Calculations on monoclinic Li2EuGeSe3S in Cm with DFT (r2SCAN) yield an enthalpy of formation of -1.31 eV/atom.
Calculations on Sr2CaPd2Pt7 in R-3m with DFT (r2SCAN) yield an enthalpy of formation of -0.77 eV/atom.